DFT results

According to r²SCAN, the substitutional Cl-P pair (both on Cu sites) in Cu [Fm-3m] (108-site supercell, 3.09 Å apart, on lattice sites 2.53 Å apart, sharing no host neighbours) has an excess relaxation volume of the pair over the two separated defects combined of 0.8 Å^3, a largest shift in position of any host atom of 0.15 Å, a Bader charge on Cl of -0.61 e, a nearest Cl–Cu separation of 2.34 Å, an offset Δr(Cl) from the lattice site of 0.34 Å and a Bader charge on P of -0.57 e.

According to r²SCAN, the F_Al–F_Al pair (both F atoms off-center) in Al [Fm-3m] (108-site supercell, 2.56 Å apart, on lattice sites 2.82 Å apart, sharing no host neighbours, one F beside 2 Al, one F beside 3 Al) has an excess relaxation volume of the pair over the two separated defects combined of -1.9 Å^3, a largest shift in position of any host atom of 0.18 Å, a lower of the 2 different partial charges on fluorine from Bader analysis of -1.04 e, a net Bader charge of fluorine, the higher of its 2 different values of -0.98 e, a shorter of the 2 distinct F–Al nearest-neighbour distances of 1.83 Å and a minimum F–Al separation (largest of its 2 different values) of 1.91 Å.